{"compound": "ScVO3", "space_group": "R-3", "system": "(01-12) face", "method": "DFT (r2SCAN)", "ionization potential [eV]": 3.22}
{"compound": "NaLa(O2)2", "space_group": "I4_1/amd", "system": "(001) face", "method": "DFT (r2SCAN)", "ionization potential [eV]": 5.06}
{"compound": "BeAlCrO4", "space_group": "P4_122", "system": "(110) face", "method": "DFT (r2SCAN)", "ionization potential [eV]": 5.31}
{"compound": "Gd(CN2)F", "space_group": "Pnma", "system": "(001) face", "method": "DFT (r2SCAN)", "ionization potential [eV]": 5.98}
{"compound": "Al2S3", "space_group": "C2/m", "system": "(20-1) surface", "method": "DFT (r2SCAN)", "ionization potential [eV]": 6.99}
{"compound": "K2Ni2Si2O7", "space_group": "P-31m", "system": "(10-10) surface", "method": "r2SCAN+U", "ionization potential [eV]": 4.02}
{"compound": "Zn4PS2I", "space_group": "I-42m", "system": "(101) face", "method": "DFT (r2SCAN)", "ionization potential [eV]": 5.99}
{"compound": "Sr2CaONF", "space_group": "Imm2", "system": "(010) surface", "method": "DFT (r2SCAN)", "ionization potential [eV]": 2.25}
{"compound": "K2TiSi3O9", "space_group": "P63/m", "system": "(10-10) surface", "method": "DFT (r2SCAN)", "ionization potential [eV]": 6.50}
{"compound": "Lu2Ge2O7", "space_group": "C2/m", "system": "(110) face", "method": "DFT (r2SCAN)", "ionization potential [eV]": 7.10}
{"compound": "LiLu2BiO6", "space_group": "P2_1/c", "system": "(10-1) face", "method": "DFT (r2SCAN)", "ionization potential [eV]": 6.19}
{"compound": "fergusonite LaNbO4", "space_group": "C2/c", "system": "(010) face", "method": "DFT (r2SCAN)", "ionization potential [eV]": 7.15}
{"compound": "Tl3ScIn2Se6", "space_group": "C2/m", "system": "(001) face", "method": "r2SCAN+rVV10", "ionization potential [eV]": 4.23}
{"compound": "Mg3Ru(SO4)4", "space_group": "C2/m", "system": "(112) face", "method": "DFT (r2SCAN)", "ionization potential [eV]": 5.65}
{"compound": "SrCu2SnSe4", "space_group": "Ama2", "system": "(100) surface", "method": "DFT (r2SCAN)", "ionization potential [eV]": 3.98}
{"compound": "ZnBe4Se5", "space_group": "P2_1", "system": "(30-4) face", "method": "r2SCAN+rVV10", "ionization potential [eV]": 6.26}